Computed values

- ordered In0.25Ga0.25Al0.5P0.5Sb0.5 (P2): r2SCANh average volume per atom 25.7 Å^3/atom
- ordered Cd0.25Zn0.75S0.75Te0.25 (Cm): PET-OMAD-S (machine-learned potential) average volume per atom 22.6 Å^3/atom
- Ag2Cu2Te4Ti (I-42m), +1.5% isotropic strain within the (001) plane: r²SCAN average volume per atom 27.0 Å^3/atom
- AuPdSn (F-43m): r²SCAN average volume per atom 20.9 Å^3/atom
- ordered Ba0.25Sr0.5Ca0.25Se (P2/m): r²SCAN average volume per atom 31.2 Å^3/atom
- Nb2ScSi (P4/mmm): HSE06 average volume per atom 17.3 Å^3/atom
- H6Mg2Sr (P4/mmm), under 16 GPa pressure: optB86b-vdW average volume per atom 10.0 Å^3/atom
- Cu2In2MgS5 (Cm): PET-OMAD-S+D3(BJ) (machine-learned potential) average volume per atom 20.5 Å^3/atom